Simulation summary

ωB97M-V//ωB97X-D3(BJ) predicts that the gas-phase dissociation AlH2(NMe2)⁻ → AlH(NMe2)⁻ + H (remark: not checked against measurements; the ion is at best metastable) has a dissociation energy at 0 K of 2.45 eV.
r2SCAN+rVV10 gives a silver film strained to the in-plane lattice constant of monolayer WS2 (remark: this method missed its lab check on wetting) a ΔE per atom for adding monolayer 1 from unstrained bulk metal (< 0 for wetting) of 0.99 eV, an energy per atom to add ML 2, referenced to strain-free bulk metal of 0.16 eV, an energy per atom to add ML 3, referenced to strain-free bulk metal of 0.04 eV, a Δγ for the first monolayer, bulk-metal reference of 1.82 J m-2 and a first-layer binding energy per atom with respect to isolated gas-phase atoms (positive if bound) of 2.18 eV.
RPBE//rev-vdW-DF2 gives ZrCl adsorbed on Si-terminated ZrSi2(021) (axes c < a < b) (remark: the same calculation in rev-vdW-DF2 missed its lab check) an E_f [reference phases: Zr(s), HCl(g), H2(g)] of -2.56 eV.
DFT-r2SCAN gives Ti on W's site in WSi2 [I4/mmm] (rich limits set by the pure elements or spontaneous vacancies, ignoring other compounds) (remark: not checked against measurements; may not be converged with the cell's size) a heat of solution of bulk titanium at the W-rich limit of -0.31 eV and a heat of solution of bulk titanium at the Si-rich limit of -1.24 eV.
optB86b-vdW gives a parallel bilayer of CdBr2 on InSe in AbbA BcA stacking (sites lettered from the bottom, anions in capitals, strained to a common lattice) (remark: not checked against measurements) an electrostatic potential offset between vacuum plateaus (top minus bottom) of 62.5 mV, a rigid-layer shear mode frequency of 12.8 cm-1 and a layer-breathing mode (LBM) frequency for rigid layers of 24.8 cm-1.
CCSD(T)//ωB97X-D3(BJ) predicts that the Nb(NH2)⁻ + NH2 channel of dissociative attachment to Nb(NH2)2 in the gas phase (remark: not checked against measurements) has a reaction threshold energy from thermochemistry at 0 K of 3.35 eV.
DFT-r2SCAN gives interstitial K in alpha-quartz SiO2 [P3221] (net spin 1 μB at charge 0 and 0 μB at charge -1, in a metastable form at charge 0) (remark: one charge is never the lowest (negative U); this method missed its lab check) an ε(0/-) − Ev of 4.64 eV and an Ec − ε(0/-) of 1.97 eV.
RPBE//rev-vdW-DF2 predicts that adsorbed CH2CH on the Si-terminated (011) facet of PtSi (axes chosen so that b < a < c) (remark: the same calculation in rev-vdW-DF2 missed its lab check) has a formation energy (reference species: CH4(g), H2(g)) of 2.08 eV.
DD-RSH-CAM gives Hf on Zn's site in ZnTe [F-43m] (remark: a charge may not be stable) a minimum stable charge state of -2 e.
rev-vdW-DF2 gives Al(C2H5)2Cp adsorbed on Al/Rh-terminated RhAl(110) (remark: this method missed its lab check on binding energies) a harmonic Gibbs free energy of adsorption at 10 Pa and 200 °C of -0.97 eV, a harmonic Gibbs free energy of adsorption at 10 Pa and 300 °C of -0.63 eV and a harmonic Gibbs free energy of adsorption at 10 Pa and 400 °C of -0.29 eV.
DD-RSH-CAM predicts that Hf on Al's site in YAl3N4 [Cm] (an ordered alloy, on the 2a site with 4 N neighbours at a mean 1.95 Å) (remark: spin-orbit coupling matters here, and is left out; less sure for a partly filled d or f shell; this method missed its lab check) has an ε(+/0) − Ev of 4.11 eV and an Ec − ε(+/0) of 0.16 eV.
HSE06+rVV10 on r2SCAN+rVV10 geometries gives one Mn atom on a free-standing 1H-WSe2 sheet missing one complete WSe_6 trigonal prism (remark: the same calculation in r2SCAN+rVV10 missed its lab check; the empty opening is metastable) an adsorption energy at the most stable site, relative to the isolated atom (positive = bound) of 5.01 eV and a ΔE at the most stable site, relative to an adatom on the defect-free sheet of -4.74 eV.
CCSD(T)//ωB97X-D3(BJ) gives gaseous ZnCl(O2CH) (name: chloro(formato)zinc) (remark: not checked against measurements) a first vertical ionization energy of 11.45 eV, an IP_ad (cation rearranges during geometry optimization) of 10.94 eV, an adiabatic electron affinity (EA_a) of 0.90 eV and an E(neutral) − E(anion) at the anion's equilibrium geometry of 2.25 eV.
ωB97M-V//r2SCAN+rVV10 gives the reaction MoOF4 → MoOF3* + F* on amorphous HfO2 surface with an OH density of 6.7 nm⁻² (1.19 nm² surface unit cell) (remark: r2SCAN+rVV10 missed its lab check on barriers; a higher saddle may lie on the way; one patch of a glass that a learned potential made; other bonds change too) a saddle-point energy relative to the isolated reactants of -1.39 eV.
rev-vdW-DF2//r2SCAN+rVV10 predicts that the reaction Mo(NtBu)2(NMe2)2 → Mo(NtBu)2(NMe2)* + NMe2* (Mo(NtBu)2(NMe2)2 = bis(tert-butylimido)bis(dimethylamido)molybdenum) at a full inhibitor layer of butanethiol (bound by BuSH → C4H9* + S* + ½ H2; 2.7 per nm²) on bare W(110) surface (1.48 nm² surface unit cell) (remark: not checked against measurements; the inhibitors move aside, over an unknown barrier) has a ΔE, separated reactants → adsorbed products of 0.24 eV.
DFT-r2SCAN gives the tetragonal (P42/nmc) phase of HfO2 doped with Sr on 3.12% of cation sites, with 1.56% of the O sites vacant for charge compensation (film constrained in plane to the (111) net of the polar phase, biaxially strained by +2%, own lowest-energy orientation, alloy modeled by one Hf31SrO63 SQS) (remark: the same calculation in r2SCAN+rVV10 missed its lab check; the tetragonal cell is distorted, and is tetragonal only on average) a total energy difference with respect to the Pca2_1 ferroelectric film of 19.5 meV per formula unit.
HISS gives interstitial H in amorphous In-Ga oxide (In:Ga = 1:5) (remark: a learned potential made the glass; not checked against measurements; in r2SCAN it would probably ionise first at some sites) a standard deviation over sites of the lowest single-hop migration barrier for H moving between metal atoms, charge state -1 of 0.35 eV.
r2SCAN with semicore states gives an O atom (bonded to 3 In and 1 Zn at 2.06 to 2.24 Å) in amorphous In-Ga-Zn-O (In:Ga:Zn = 3:1:2) (pristine, quenched model 1) (remark: such values missed their lab check; a learned potential made the glass; the sign means little, as η is near 1) a ¹⁷O quadrupole coupling constant (C_Q) of 1.25 MHz.
LAK on r2SCAN geometries predicts that an In atom (bonded to 6 O at 2.08 to 2.37 Å) (the lower in coupling of 2 such) in amorphous In-Ga oxide (In:Ga = 3:1) (defect-free, quenched sample 3) (remark: such values missed their lab check, which had only other elements; a learned potential made the glass; the sign means little, as η is near 1) has an indium-115 quadrupolar coupling C_Q of 145 MHz.
r2SCAN-D4//ωB97X-D3(BJ) predicts that the gas-phase dissociative electron attachment e⁻ + GeF3Br → GeF3 + Br⁻ (remark: not checked against measurements) has a reaction threshold energy from thermochemistry at 0 K of 0.04 eV.
ωB97M-V//ωB97X-D3(BJ) predicts that gaseous FeS (name: iron monosulfide) has a 2S+1 (ground state) of 5.
r2SCAN+rVV10 predicts that the band of the antisymmetric Si-H stretch of SiH2 bonded to C and Ge (one mode per cell) at the reacting site after the step SiH3CH3(g) → SiH2CH3* + H* (at neighbouring atoms of two dimers in one row (bare Si and bare Ge)) on adsorbate-free Si(001)-(2x1) (2.4 nm² supercell) (remark: the product may have lower forms) has a mean internuclear distance r of the bonds taking part in the stretch of 1.484 Å and a longitudinal interatomic force constant (Cartesian IFC) of the bond of 16.7 eV/Å².
HSE06 ΔSCF gives a Si atom (bonded to 2 O at 1.65 to 1.66 Å and 2 Si at 2.31 to 2.35 Å; 0.7 Å from the defect's centre; 0.9 Å into the Si from the interface) at a regular Si-Si bond with added F (charge -1; 0.4 Å into the Si from the interface) in a stack of SiO2 on Si(001) (model 3) (remark: atoms' shifts narrowly missed their lab check; one small model of the interface; the passivant doesn't stay bonded at the defect; the named bond stays whole, and another breaks; the frozen core made Si's shifts 12% too large in test molecules) a Si 2p core-level shift relative to the mean binding energy inside defect-free Si of 1.31 eV.
DFT-r2SCAN predicts that the oxygen-oxygen pair (O_N–O_N) in c-BN (q = 0) (remark: such values missed their lab check, which had only other elements) has a defect-induced change in the 1s binding energy of one boron atom 1.7 Å from the center of the defect (initial-state model, relative to the perfect crystal) of -1.02 eV, an initial-state B 1s BE shift vs. the perfect crystal (avg. of 2 atoms, 1.8 Å from defect center) of 0.71 eV, an initial-state B 1s BE shift vs. the perfect crystal (avg. of 2 atoms, 2.1 Å from defect center) of 0.54 eV, a defect-induced change in the 1s binding energy of one boron atom 2.6 Å from the center of the defect (initial-state model, relative to the perfect crystal) of 0.65 eV and a defect-induced change in the 1s binding energy of one boron atom 3.1 Å from the center of the defect (initial-state model, relative to the perfect crystal) of -1.57 eV.